Computed values

crystal	case	functional	remark	change from the bulk in the spacing between cation layers 1 and 2 (counted from the face with the higher vacuum level) [%]	change from the bulk in the spacing between cation layers 2 and 3 (counted from the face with the higher vacuum level) [%]	change from the bulk in the spacing between cation layers 3 and 4 (counted from the face with the higher vacuum level) [%]	change from the bulk in the spacing between cation layers 5 and 6 (counted from the face with the higher vacuum level) [%]
freestanding (101)-oriented nonpolar Pbcn Hf0.5Zr0.5O2 thin film with a thickness of 8 cation layers	pristine surface, alternating planes of hafnium and zirconium, indexed using lattice parameters 4.9, 5.7 and 5.2 Å	r²SCAN+rVV10	this method missed its lab check; it may have no barrier to the lower form; only metastable	-52.3	23.6	-7.7	-10.3